Calculated properties

Ca4CuAg3Te4F4 (I-42m) by LAK (remark: doubtful: it includes the strain energy of another functional's geometry) -> ΔH_mix relative to CaCuTeF (P4/nmm) and CaAgTeF (P4/nmm) 13.84 meV per atom